orthorhombic MgK$_2$I$_4$ (Cmmm) was studied in r²SCAN+rVV10, where its density ρ equals 3.23 g/cc, its ΔE vs. competing phases equals 51 meV/atom and its cohesive energy per atom equals 2.79 eV per atom.
Within r2SCAN, tetragonal Na$_4$O$_6$ (I$\bar{4}$m2) is found to have a density ρ of 2.39 g/cc, a ΔE vs. competing phases of 36 meV/atom, a cohesive energy per atom of 3.09 eV per atom and a DOS at the Fermi level of 0.56 per eV per atom.
KOs2O6 (P63/mmc) was studied in PBE, where its density ρ equals 6.57 g/cc, its ΔE vs. competing phases equals 83 meV/atom, its cohesive energy per atom equals 5.20 eV per atom and its DOS at the Fermi level equals 0.42 per eV per atom.
Within r²SCAN+rVV10, tetragonal Tl$_2$NaSbTe$_4$ (I$\bar{4}$2m) is found to have a calculated band-gap energy of 0.16 eV.